Calculated properties

Task: estimate the LAK on r²SCAN geometries result for an H atom (of a hydroxyl; nearest O at 0.984 and 1.85 Å; its O has Ga at 1.89 Å (which has 4 O), Zn at 2.03 Å (4 O)) at interstitial H (charge +1; as a hydroxyl; nearest metals Ga at 2.3 Å, Ga at 2.4 Å, Zn at 2.6 Å, Zn at 2.6 Å and Ga at 2.9 Å) in amorphous InGaZnO4 (remark: such values missed their lab check, which had only other elements; a learned potential made the glass).
Answer: quadrupole coupling C_Q of ²H 0.234 MHz and field-gradient asymmetry η 0.07